amorphous HfO2 with 6.7 OH per nm², diethylzinc adsorbed, 1.19 nm² cell by rev-vdW-DF2//r2SCAN+rVV10 (remark: not checked against measurements; one patch of a glass that a learned potential made) -> energy change on adsorption of the intact molecule (negative if bound) -0.75 eV
W(110) (clean surface), H2O adsorbed on a full inhibitor layer of butyltrihydroxysilane (bound by Si(nBu)(OH)3 → SiC4H11O3* + ½ H2; 5.4 per nm²), lateral cell area: 1.48 nm² by RPBE//r2SCAN+rVV10 (remark: r2SCAN+rVV10 missed its lab check on layers' densities and losses; includes a rearrangement of the surface) -> energy change on adsorption of the intact molecule (negative if bound) -0.97 eV
bare TiN(100), MoO2Cl2 adsorbed on a full inhibitor layer of isopropanol (bound by iPrOH → C3H7O* + ½ H2; 5.0 per nm²), less one molecule per cell,, 1.78 nm² cell by optB88-vdW//r2SCAN+rVV10 (remark: not checked against measurements; it binds more strongly between the inhibitors) -> energy change on adsorption of the intact molecule (negative if bound) -1.59 eV
Cu(111) (clean surface), bis(cyclopentadienyl)nickel adsorbed, lateral cell area: 0.88 nm² by RPBE//r2SCAN+rVV10 (remark: not checked against measurements) -> energy change on adsorption of the intact molecule (negative if bound) 0.34 eV
Ru(0001) (clean surface), tricarbonyl(trimethylenemethane)ruthenium adsorbed on a full inhibitor layer of (dimethylamino)dimethyl(3,3,3-trifluoropropyl)silane (bound by SiMe2(C2H4CF3)(NMe2) → SiC7H15NF3* + ½ H2; 1.9 per nm²), less one molecule per cell,, lateral cell area: 1.57 nm² by optB88-vdW//r2SCAN+rVV10 (remark: not checked against measurements) -> energy change on adsorption of the intact molecule (negative if bound) -1.10 eV
β-Si3N4(0001) with 6.0 OH and 6.0 NH per nm², carrying the product of Ru(chd)(CO)3 → Ru(chd)(CO)2* + CO, H2 adsorbed, lateral cell area: 1.50 nm² by HSE06-D3(BJ)//r2SCAN+rVV10 (remark: not checked against measurements; the reference surface relaxed to a lower form; the slab has a lower form) -> energy change on adsorption of the intact molecule (negative if bound) -0.09 eV
α-cristobalite SiO2(101) with 4.9 Cl per nm², methoxo(methyl)bis(methylcyclopentadienyl)hafnium adsorbed, 1.63 nm² cell by optB88-vdW//r2SCAN+rVV10 (remark: not checked against measurements) -> energy change on adsorption of the intact molecule (negative if bound) -0.87 eV